CuNi₂Ca₂ (Immm), (011)-oriented surface, no spin
functional: r2SCAN+rVV10
surface energy per unit area: 1.1 J m-2

Zn₃NiY₃Ge₂ (P6̄2m), (213̄1)-oriented surface, no spin
functional: r²SCAN
surface energy per unit area: 1.4 J m-2

Mg2Pt2Ga (C2/c), (010) surface
functional: r²SCAN
surface energy per unit area: 1.2 J m-2

ZnCd₂S₃ (Cc), (331̄)-oriented surface
functional: r2SCAN+rVV10
surface energy per unit area: 0.6 J m-2

Pm3Er (P63/mmc), (10-10) surface
functional: r²SCAN
surface energy per unit area: 0.9 J m-2

SnNiZr₁₀Sb₄ (I422), (411)-oriented surface, no spin
functional: r²SCAN
surface energy per unit area: 1.6 J m-2

Co₃Sc₂Si₅ (C2/c), (010)-oriented surface
functional: r²SCAN
surface energy per unit area: 1.7 J m-2

Ga2S3 (R-3m), (0001) surface
functional: r2SCAN+rVV10
surface energy per unit area: 0.1 J m-2

VMo4Si3 (I4/mcm), (310) surface
functional: r²SCAN
surface energy per unit area: 2.7 J m-2

AlFe₁₄Ti (Cmmm), (110)-oriented surface
functional: r²SCAN
surface energy per unit area: 2.5 J m-2

Mn₂LuO₅ (Pbam), (211)-oriented surface
functional: r²SCAN
surface energy per unit area: 1.4 J m-2

CuHf₂Ge₄ (Cmcm), (151)-oriented surface
functional: LDA
surface energy per unit area: 1.7 J m-2

PdInSn2 (Cmce), (301) surface
functional: r2SCAN+rVV10
surface energy per unit area: 0.9 J m-2

Er₂O₂Te (C2/c), (100)-oriented surface
functional: r²SCAN
remark: may be polar
surface energy per unit area: 1.7 J m-2

NiGeO₃ (R3c), (112̄6)-oriented surface
functional: r2SCAN+U
remark: may be polar
surface energy per unit area: 1.6 J m-2

AgCuGa2Te2Se2 (C2), (11-1) surface
functional: r2SCAN+rVV10
surface energy per unit area: 0.5 J m-2